{"compound": "lanthanum ruthenium germanide La3Ru2Ge3", "space_group": "C2/m", "method": "r²SCAN", "mean first-shell distance at the Ge site [angstrom]": 3.143}